Calculated properties

HSE06 hybrid DFT run on Nb13Rh3 in Amm2, Ag substituting for Rh (next to 12 Nb and 2 Rh), 1 in 6 finished: substitution energy = 2.0 eV
HSE06 hybrid DFT run on Al6Ge5 in R-3c, Mg on the Ge site (4-fold site), substitution level 1/20 finished: calculated gap between filled and empty levels = 0.000 eV